Calculated properties

(110) MnCoGa surface (I4mm, No. 107), thickness t = 10.4 Å
functional: HSEsol
remark: doubtful: it includes the strain energy of another functional's geometry
surface energy: 1.63 J m-2

(110) Ti3Cu2Al4 surface (C2/m, No. 12), thickness t = 11.2 Å
functional: HSE06
remark: doubtful: it includes the strain energy of another functional's geometry
surface energy: 2.02 J m-2

(10-10) In3Ga4Ge2 surface (P-62m, No. 189), thickness t = 12.5 Å
functional: SG4
remark: doubtful: it includes the strain energy of another functional's geometry
surface energy: 0.65 J m-2

chromium tetraphosphide (CrP4) (C2/c, No. 15), (001) surface, thickness t = 10.6 Å
functional: LDA
remark: doubtful: it includes the strain energy of another functional's geometry
surface energy: 1.18 J m-2